DFT results

Formula & Space group & Case & Functional & Exfoliation energy in HSE06+MBD [meV/Å²] \\
\hline
CdI2-type SiS2 & P-3m1 & scheme: MBD, parts: layers & HSE06+MBD (on r2SCAN+D3's structures) & 12.7 \\